First-principles data

At the vdW-DF2 level, a (100) slab of tetragonal Ag2Al2Co in I4mm, tetragonal (11.8-Å-thick slab) (remark: doubtful: it includes the strain energy of another functional's geometry) shows a surface energy of 0.72 J/m2.
At the PET-MAD-S 1.6 (machine-learned potential) level, the (001) surface of BaHfSe3 in Cmcm (7.8 Å film) shows a surface energy of 0.49 J/m2.
At the DFT (r2SCAN) level, a (010) slab of monoclinic Al4As2GaSb3 in Cm, monoclinic (4.2-Å-thick slab) shows a surface energy of 0.55 J/m2.
According to DFT (r2SCAN), a (001) slab of tetragonal AlAu2 in I41/amd, tetragonal (22.8-Å-thick slab) (remark: doubtful) has a surface energy of 0.60 J/m2.
According to EAM (force field), the (101) surface of Ta5Pd in P4/mmm (12.4 Å film) has a surface energy of 2.24 J/m2.
According to DFT (PBEsol), a (001) slab of orthorhombic MoNbSi in Pnma, orthorhombic (12.0-Å-thick slab) has a surface energy of 2.66 J/m2.
At the vdW-DF-C09 level, a (11-20) slab of rhombohedral CoNi5Pd in R3m, rhombohedral (5.0-Å-thick slab) (remark: doubtful: it includes the strain energy of another functional's geometry) shows a surface energy of 2.85 J/m2.
At the hybrid DFT (HSE06) level, a (100) slab of monoclinic AlGa4N3P2 in C2, monoclinic (3.8-Å-thick slab) (remark: doubtful: it includes the strain energy of another functional's geometry) shows a surface energy of 1.63 J/m2.